BiCu2Se3 (Cc, #9) by r²SCAN+rVV10 => mean atomic volume 24 Å³ per atom